Computed values

According to ωB97M-V/SMD//B3LYP-D4 with no outer waters, [NbO(NO3)(OH)2(H2O)2] (solvent: water) (distorted octahedral, singlet, ligand bound by 1 O; ligand, in any protonation state: nitrate) has a Wiberg bond order from Nb to the ligand's O of 0.20, a Wiberg bond order from Nb to oxo of 1.91, a Wiberg bond order from Nb to hydroxide of 0.91, a lowest Wiberg bond order from Nb to water of 0.29 and a highest Wiberg bond order from Nb to water of 0.32.
At the ωB97M-V/SMD//B3LYP-D4 with no outer waters level, [NbO(O2)(OH)2(H2O)2]− in water (distorted pentagonal bipyramidal, singlet, ligand bound by 2 O; ligand, in any protonation state: peroxide) shows a Wiberg bond order from Nb to the ligand's O of 0.67, a Wiberg bond order from Nb to oxo of 1.69, a Wiberg bond order from Nb to hydroxide of 0.61, a lowest Wiberg bond order from Nb to water of 0.15 and a highest Wiberg bond order from Nb to water of 0.26.
According to ωB97M-V/SMD//B3LYP-D4 with no outer waters, [NbO(H3SiO4)(OH)3(H2O)]− in water (distorted octahedral, singlet, ligand bound by 1 O, protonated at O ×3; ligand, in any protonation state: silicate) has a Wiberg bond order from Nb to the ligand's O of 0.62, a Wiberg bond order from Nb to oxo of 1.76, a lowest Wiberg bond order from Nb to hydroxide of 0.56, a highest Wiberg bond order from Nb to hydroxide of 0.76 and a Wiberg bond order from Nb to water of 0.13.